| formula | space group | case | method | remark | result |
|---|---|---|---|---|---|
| amorphous indium gallium zinc oxide (In:Ga:Zn = 1:1:4 in atomic ratio) with interstitial hydrogen | - | sample #5 (156 atoms), Fermi level at the CBM, relative to ½H₂ | DD-PBE0 | a learned potential made the glass; not checked against measurements; includes a lasting rearrangement of the glass | formation energy at the most stable site (charge -1, as a hydroxyl beside two trapped electrons) -0.26 eV |
| rutile TiO2 | - | (001) film strained 50% of the way to the lattice of IrO2, space group P42/mnm, the ideal rutile cell's axes a ≤ b | PBEsol | the same calculation in PBEsol on the r2SCAN+rVV10 structure missed its lab check | optical permittivity along a 7.49; optical permittivity along b 7.49; optical permittivity along c 8.76 |
| 4H-SiC | P63mc | P on Si's site next to interstitial N, 4H polytype, charge +1, spin 1/2, on the quasi-cubic site of Si, about C1 symmetry, nucleus: C with 1 N at 1.36 Å, 1 P at 1.73 Å and 1 Si at 1.82 Å, with the most spin | PBEsol on HSE06 geometries | - | isotropic ¹³C hyperfine coupling a 49.1 MHz; axial ¹³C hyperfine coupling b (A∥ = a + 2b) 58.1 MHz; net spin on the atom (in its Voronoi cell) 0.586 electrons |
| amorphous InGaZnO₄ generated with a cooling rate of 3 K/ps | - | In atom (bonded to 7 O; 3.69 Å from the defect) at interstitial H (charge +1; as a hydroxyl; nearest metals Zn at 2.4 Å, Zn at 2.4 Å, In at 2.5 Å, Ga at 2.6 Å and Ga at 2.9 Å) | r2SCAN | not checked against measurements; a learned potential made the glass; includes a lasting rearrangement of the glass; without the cell's charged background, about 0.2 eV higher per unit of positive charge; with the core hole its sign may differ | initial-state In 1s binding-energy shift (relative to its element's mean in the defect-free film) -0.19 eV; initial-state In 1s binding-energy shift (relative to the same atom without the defect) 0.08 eV |
| the product complex of the gas-phase reaction Al(CH3CH(CH3)O)(CH3)2 + Si(OH)(CH3)(OSiH3)2 → Al(OSi(CH3)(OSiH3)2)(CH3)2 + CH3CH(CH3)OH | - | singlet; second reactant: a molecular model of a silanol beside a methyl; surface modeled: a low-k organosilicate | ωB97X-D3(BJ) | - | Al-O distance (bond that the reaction breaks) 1.95 Å; Al-O Mayer bond order (bond that the reaction breaks) 0.50; H-O distance (bond that the reaction breaks) 2.56 Å; H-O Mayer bond order (bond that the reaction breaks) 0.00; Al-O distance (bond that the reaction forms) 1.76 Å; Al-O Mayer bond order (bond that the reaction forms) 0.92 |
| Cu_5/Si₀.₅Ge₀.₅(100)-(2×1) with each surface dimer atom capped by one H | - | no reaction with the surface | rev-vdW-DF2 | the same calculation in r2SCAN+rVV10 missed its lab check; rests on an intact structure that is metastable against reacting with the surface | energy of the heaped or upright form less the flat-lying form 0.04 eV |
| amorphous TiO2 with 4.1 OH per nm² | - | reaction O-H* + Ru(EtCp)2 → O-Ru(EtCp)* + EtCpH (Ru(EtCp)2 = bis(ethylcyclopentadienyl)ruthenium) at a full inhibitor layer of bis(dimethylamino)dimethylsilane (bound by SiMe2(NMe2)2 + H* → SiC4H12N* + C2H7N; 2.0 per nm²), less one molecule per cell,, 1.46 nm² cell, gas at 10 Pa | transition-state theory on optB88-vdW//r2SCAN+rVV10 | not checked against measurements; from a constrained structure, not a true saddle; one patch of a glass that a learned potential made; with estimated vibrations | Arrhenius activation energy of the reaction from the adsorbed state (250 °C) 1.17 eV; log10 of the rate constant of the reaction from the adsorbed state in s⁻¹ (250 °C) 1.5; log10 of the reverse rate constant in s⁻¹ (250 °C) 10.7; log10 of the reaction probability per collision (250 °C) -12.9 |
| the aqueous cleavage of the Ta-N bond of TaO(OH)2-NHTaO(OH)2 (a cluster model of the oxidised surface of a nitride of Ta) by HF with H3O⁺ | - | 3 further explicit waters, etchant at 1 mol/L, its parts already together, a path on which the metal first binds the new group | ωB97M-V/C-PCM//B3LYP-D4 | this method missed its lab check; includes the metal's uptake of water; the metal may hold too few waters; forms with a further bridge, which can be much lower, were left out | Gibbs energy of the reactant complex relative to the separated reactants (25 °C) -150.5 kJ/mol; Gibbs energy of the first transition state relative to the separated reactants (Ta-F forms and H transfer, 25 °C) -146.2 kJ/mol; Gibbs energy of the intermediate relative to the separated reactants (with the bond whole and a new group other than water on the metal, 25 °C) -212.6 kJ/mol; Gibbs energy of the second transition state relative to the separated reactants (Ta-N breaks, 25 °C) -148.8 kJ/mol; Gibbs energy of the product complex relative to the separated reactants (25 °C) -259.4 kJ/mol |
| bond scission of adsorbed NH₃ that gives NH₂* and H* on nickel (111) | - | - | rev-vdW-DF2 | not checked against measurements | reaction energy (each species adsorbed separately) 0.02 eV |
| bare Ru(0001) | - | reaction C7H5O* + H2O → benzaldehyde + OH* at a full inhibitor layer of benzaldehyde (bound by benzaldehyde → C7H5O* + ½ H2; 2.5 per nm²), 1.57 nm² cell | rev-vdW-DF2//r2SCAN+rVV10 | r2SCAN+rVV10 missed its lab check on layers' densities and losses; includes a rearrangement of the surface | activation barrier (from the adsorbed state) 1.23 eV |
| one He atom on free-standing pristine monolayer 1T-HfS2 | - | - | HSE06-D3(BJ) on r2SCAN+rVV10 geometries | r2SCAN+rVV10 missed its lab check on the few such cases measured; bonds of the sheet break open; partly strain, at r2SCAN+rVV10's lattice constant | energy relative to the free gas (at the transition state for passing through) 3.49 eV; barrier to pass through the sheet from its physisorption well 3.51 eV |
| NH₂/NH-terminated β-Si₃N₄(0001) (6.0 NH₂ nm⁻², 6.0 NH nm⁻²) | - | reaction N-H* + Ir(acac)3 → N-Ir(acac)2* + Hacac (first ligand exchange), 1.50 nm² simulation cell | r2SCAN+rVV10 | this method missed its lab check on barriers | activation barrier (from the adsorbed state) 1.84 eV; reverse barrier (from an intermediate) 1.46 eV; overall barrier (largest rise from any state to a later one, desorption included) 1.96 eV |
| Ca and Hf co-doped wurtzite AlN (16.7% and 16.7% of cation sites, respectively) | - | zero stress, one Al₃₂Ca₈Hf₈N₄₈ special quasirandom structure (SQS) | r2SCAN | the same calculation in r2SCAN+rVV10 missed its lab check | electromechanical coupling kt² 9.2 % |
| La-substituted Pbca Hf₀.₅Zr₀.₅O₂ (antipolar orthorhombic), La/(all cations) = 6.25%, compensating O vacancy site fraction = 1.56% | - | in-plane lattice fixed to the polar phase's (001) plane at +1% biaxial strain, most stable orientation of this phase, one Hf₁₅Zr₁₅La₂O₆₃ special quasirandom structure | r2SCAN | not checked against measurements | energy relative to the polar Pca21 film -8.0 meV per formula unit |
| B-Ta2O5 | C2/c | interstitial Al | r2SCAN | a lower state may be missing | unpaired electrons (charge +3) 0.0; unpaired electrons (charge +2) 1 |
| bond scission of adsorbed HCOOH that gives COOH* and H* on rhodium (111) | - | - | RPBE//rev-vdW-DF2 | the saddle is mainly another motion than the bond's breaking | activation barrier from the adsorbed reactant 0.62 eV; energy of the transition state relative to the gas-phase reactant 0.53 eV |